Calculations on neutral O at an interstitial site in ZrN (zirconium nitride) in P6₃/mmc, hexagonal (36-atom supercell, Zr-rich conditions) with DFT-PBEsol yield a defect formation energy of -0.59 eV. Calculations on Nb₅C₂N₃ in Cm, monoclinic with DFT-PBE yield an electronic DOS in a window of about ±0.4 eV centered on the Fermi energy of 0.451 states/eV per atom. Calculations on MoReS₂Te₂ in Imm2, orthorhombic with DFT-PBE yield an electronic DOS in a window of about ±0.4 eV centered on the Fermi energy of 0.410 states/eV per atom. With HSE03, we obtain for wurtzite-derived magnesium germanium nitride (100) (11.0 Å slab) a conduction band minimum below the vacuum level of 3.15 eV. With DFT-PBE, we obtain for Cu₃Ni in Pm3̄m, cubic a formation enthalpy of 0.03 eV per atom. With HSEsol, we obtain for ordered Sc₀.₈Al₀.₁Ga₀.₁N in R3̄m, rhombohedral (remark: doubtful: it includes the strain energy of another functional's geometry) an alloy formation enthalpy from the R3̄m parent compounds Sc₄GaN₅ and Sc₄AlN₅ of 0.436 meV atom⁻¹. With MACE-MPA-0+D3(BJ) (machine-learned potential), we obtain for a sheet of CdI2-type hafnium disulfide (1L) a formation enthalpy of -1.61 eV per atom. With WC, we obtain for L12 Fe₃Pt (remark: doubtful) a ⟨v_F⟩ of 2.956 10⁵ m/s. With revTPSS, we obtain for a Bi-on-Sn substitution in SnGe₂ in P3̄m1, trigonal (on 1 of 8 sublattice sites) an electronic DOS in a window of about ±0.4 eV centered on the Fermi energy of 0.214 states/eV per atom. Calculations on hcp cadmium with DFT-PBEsol yield an electronic DOS in a window of about ±0.4 eV centered on the Fermi energy of 0.235 states/eV per atom. Calculations on Cs₂LiGaH₄F₂ in C2/m, monoclinic with DFT-PBEsol yield a conduction-band effective mass of 0.59 m0. Calculations on wurtzite indium nitride (101̄0) (6.2 Å slab) with optB88-vdW (remark: doubtful: it includes the strain energy of another functional's geometry) yield a surface energy of 1.35 J/m².